First-principles data

Crystal & Symmetry & Theory & Result \\
\hline
Nb$_2$WS$_6$ & C2/m, no. 12 & r2SCAN+rVV10 & density of states at the Fermi energy including spin-orbit interaction 0.31 per eV per atom; E$_{coh}$ (SOC) 5.42 eV atom⁻¹ \\
RhVTe$_4$ & Cm, no. 8 & r2SCAN+rVV10 & density of states at the Fermi energy including spin-orbit interaction 0.47 per eV per atom \\
UAl$_4$ & Imma, no. 74 & r2SCAN meta-GGA & density of states at the Fermi energy including spin-orbit interaction 0.38 per eV per atom \\
Nb$_2$PtSe$_6$ & C2/m, no. 12 & r2SCAN+rVV10 & density of states at the Fermi energy including spin-orbit interaction 0.17 per eV per atom \\
maldonite (Au$_2$Bi) & - & r2SCAN meta-GGA & density of states at the Fermi energy including spin-orbit interaction 0.25 per eV per atom \\
Ta$_2$BSe$_2$ & R-3m, no. 166 & r2SCAN+rVV10 & density of states at the Fermi energy including spin-orbit interaction 0.30 per eV per atom \\
Ba$_2$RhSn & R3m, no. 160 & r2SCAN+rVV10 & density of states at the Fermi energy including spin-orbit interaction 0.95 per eV per atom \\
Cr$_2$Te$_3$ & P-31c, no. 163 & r2SCAN meta-GGA & density of states at the Fermi energy including spin-orbit interaction 0.23 per eV per atom \\